Compound  Space group  Functional  Bare plasma frequency ωpl [eV]  Square root of the mean-square Fermi velocity [×10⁵ m/s]  Product of electrical resistivity ρ and carrier mean free path λ [×10⁻¹⁶ Ω m²]  Minimum unscreened plasma frequency [eV]  Largest intraband plasma frequency [eV]  Electrical resistivity times electron mean free path (ρ·λ) for transport along the best axis [×10⁻¹⁶ Ω m²]
La2Rh3PtIn2  No. 156  r²SCAN  3.56  4.45  18.3  2.64  3.94  15.5
Ca8Rh2Sn  No. 12  r²SCAN  2.18  3.00  33.9  1.90  2.65  23.7